Calculated properties

Q: What does DFT-r2SCAN give for monoclinic CsH₂N (No. 8) (under biaxial strain of +2% in the (100) plane, other dimensions fixed)?
A: The lowest optical phonon at the zone centre (negative if imaginary) is 43.16 cm⁻¹, the mean electronic relative permittivity is 2.628 and the long-wavelength refractive index (mean over directions) is 1.621.

Task: estimate the DFT-r2SCAN result for orthorhombic copper germanium sulphide (No. 44) (-1.2% uniaxial strain parallel to [001]).
Answer: lattice constant a 3.772 Å, lattice constant b 11.14 Å, lattice constant c 5.213 Å, density 4.487 g/cm³, mean distance to the nearest neighbour 2.245 Å and shortest distance from Cu to its first shell of neighbours 2.270 Å
In the lab, unstrained Cu2GeS3 (tetragonal ZnS-type) shows a density of 4.43 g/cm³ (X-ray).